Pb2HfTiO6 (I4/m) was studied in mBJ, where its hole conductivity effective mass (directional harmonic mean) equals 0.697 m₀. Al2GaAs2Sb (Cm, monoclinic) was studied in PBE, where its hole conductivity effective mass (directional harmonic mean) equals 0.137 m₀, its Hill shear modulus equals 35.41 GPa, its Hill Young's modulus E_H equals 88.48 GPa, its Poisson's ratio from the Hill-averaged bulk and shear moduli equals 0.249 and its hardness (Vickers, empirical estimate) equals 5.346 GPa. Within PBE, Cr4ZnCaS8 (F-43m, cubic) is found to have a hole conductivity effective mass (directional harmonic mean) of 2.854 m₀, a largest on-site spin moment of 2.932 Bohr magnetons and a mixing enthalpy with respect to Fd-3m ZnCr2S4 and Fd-3m CaCr2S4 of 17.74 meV/atom. SnScGeSbSe5 (P3m1, trigonal) was studied in PBEsol, where its hole conductivity effective mass (directional harmonic mean) equals 0.509 m₀. Within rev-vdW-DF2, a 2D form of B2O3 (R-3c, rhombohedral) (4 layers thick) is found to have a hole conductivity effective mass (directional harmonic mean) of 1.273 m₀. GaAlY2O6 (R-3, rhombohedral) was studied in r2SCAN, where its hole conductivity effective mass (directional harmonic mean) equals 1.099 m₀. Within WC, WSSe (P-3m1, trigonal) is found to have a hole conductivity effective mass (directional harmonic mean) of 0.751 m₀. Within r2SCAN, In5AlP2As3Sb (P1, triclinic) is found to have a hole conductivity effective mass (directional harmonic mean) of 0.140 m₀ and a mixing enthalpy with respect to Cm Al6P2As3Sb and Cm In6P2As3Sb of -4.175 meV/atom.